Computed values

r2SCAN run on La3MoN5 (I4/mcm) finished: density = 6.85 g/cm³, energy above competing phases = 9 meV/atom, cohesive energy = 5.99 eV/atom
r2SCAN run on Li2CaF4 (P4/nmm) finished: density = 2.90 g/cm³, energy above competing phases = 47 meV/atom, cohesive energy = 4.84 eV/atom
r2SCAN run on ThRh6SnAs3 (P-6m2) finished: density = 10.88 g/cm³, cohesive energy = 5.29 eV/atom, states at Fermi level = 0.419 per eV per atom
r2SCAN run on VMnOsSi (F-43m) finished: density = 11.08 g/cm³, energy above competing phases = -22 meV/atom, cohesive energy = 5.62 eV/atom, states at Fermi level = 0.22 per eV per atom
r2SCAN+rVV10 run on CrSiTe3 (R-3) finished: density = 5.51 g/cm³, energy above competing phases = -62 meV/atom, cohesive energy = 3.54 eV/atom; vs expt.: density 5.621 g/cm³ (hexagonal, calculated from X-ray cell)
r2SCAN+D4 run on ScBr3 (R-3) finished: density = 3.86 g/cm³, energy above competing phases = -341 meV/atom; vs expt.: density 3.914 g/cm³
r2SCAN+U run on KBaCoF6 (F-43m) finished: density = 4.50 g/cm³, energy above competing phases = -10 meV/atom
r2SCAN+U run on Mn7CrO12 (C2/c) finished: density = 4.96 g/cm³, energy above competing phases = 2 meV/atom